We ran PBE+D3(BJ) on Sb2S3 [R-3m] (+2.4% biaxial strain in the (0001) plane, other dimensions held) and found that its lowest optical phonon at the zone centre (negative if imaginary) is 51.74 cm⁻¹.